Within HSE06 on r²SCAN geometries, an O atom (bonded to 2 In and 1 Zn at 1.87 to 2.14 Å) in amorphous InGaZnO4 of low density (5.53 g/cm³) (defect-free, quenched sample 5) (remark: such values missed their lab check; a learned potential made the glass) is found to have a ¹⁷O quadrupolar coupling constant C_Q of 3.60 MHz.